First-principles data

At the DD-RSH-CAM level, bromine incorporated on the arsenic sublattice in aluminum arsenide (remark: a charge may not be stable) shows a zero phonon line (hole capture at charge +1) of 1.70 eV, a relaxation energy (hole capture at charge +1) of 0.47 eV, a mean phonon energy (hole capture at charge +1) of 25 meV, a lower bound on the Huang Rhys factor (hole capture at charge +1) of 18.5, a classical barrier to nonradiative capture (hole capture at charge +1) of 0.80 eV and an emission peak if radiative (hole capture at charge +1) of 1.23 eV.